Calculations on an O atom (neighbours Ga at 1.85 Å (which has 4 O), Ga at 1.89 Å (4 O), In at 2.09 Å (5 O)) in amorphous InGaZnO4 (cooled at 270 K/ps) (defect-free, quenched sample 6) with HSE06 ΔSCF on r2SCAN geometries (remark: not checked against measurements; a learned potential made the glass) yield a ΔE<sub>B</sub>(O 1s) with respect to the pristine-film O average of 0.45 eV.